CuSH (P-3m1, trigonal) | HSE06+D3 | net spin moment: 0.00 Bohr magnetons per atom
KSbS2 (C2/c) | r²SCAN | net spin moment: 0.00 Bohr magnetons per atom
Cs₂BaHg₂F₄ (C2/m, monoclinic) | r2SCAN+rVV10 | net spin moment: 0.00 Bohr magnetons per atom
KGa₅Sn₈O₁₆ (I-4, tetragonal) | r²SCAN | net spin moment: 0.00 Bohr magnetons per atom
KCdSb (Pnma, orthorhombic) | r2SCAN+rVV10 | net spin moment: 0.00 Bohr magnetons per atom
Bi₂HgSn₂F₄ (P-3m1, trigonal) | r²SCAN | net spin moment: 0.00 Bohr magnetons per atom
Mg₂PdPt (I4/mmm, tetragonal) | PBEsol | net spin moment: 0.00 Bohr magnetons per atom
Y₂Mo₃Pb₄ (Immm, orthorhombic) | r²SCAN | net spin moment: 0.00 Bohr magnetons per atom
Li₂MgCl₄ (Cmmm, orthorhombic) | r²SCAN | net spin moment: 0.00 Bohr magnetons per atom
lead bromoiodide (P-6m2, hexagonal) | rev-vdW-DF2 | net spin moment: 0.00 Bohr magnetons per atom
Mo₂IrB₂ (P4/mbm, tetragonal) | r²SCAN | net spin moment: 0.00 Bohr magnetons per atom
K₄HfTiO₆ (Cm, monoclinic) | r2SCANh | net spin moment: 0.00 Bohr magnetons per atom
LiPO3 (R-3) | r2SCAN+rVV10 | net spin moment: 0.00 Bohr magnetons per atom
KLaO₂ (Fd-3m, cubic) | r²SCAN | net spin moment: 0.00 Bohr magnetons per atom
low-temperature monoclinic barium bismuth oxide (P2₁/c, monoclinic) | r²SCAN | net spin moment: 0.00 Bohr magnetons per atom
Cs₂ScGaI₆ (R-3, rhombohedral) | r2SCAN+rVV10 | net spin moment: 0.00 Bohr magnetons per atom